First-principles data

We ran r²SCAN on tungsten on a titanium site at a coherent twin boundary on (111) passing through the cation plane in TiN (Fm-3m) (remark: not checked against measurements; the reference site may not be converged) and found that its segregation energy (on the site nearest the fault plane, negative if bound) is -0.730 eV and its change in the fault energy per 1% of sites (estimated for a dilute random solution) is -14.9 mJ/m².